Calculated properties

Rb2NaRhI4Br2 (space group C2/m)
functional: r2SCAN+D3(BJ)
remark: doubtful
electron effective mass m*: 0.90 m_e

BeBi$_{2}$K$_{4}$ (space group R$\bar{3}$m)
functional: r2SCAN+SOC
electron effective mass m*: 0.22 m_e

AlB2N2P (space group I-4m2)
functional: r²SCAN
electron effective mass m*: 0.35 m_e

MgHfIrGa (space group F-43m)
functional: GGA-PBEsol
electron effective mass m*: 1.41 m_e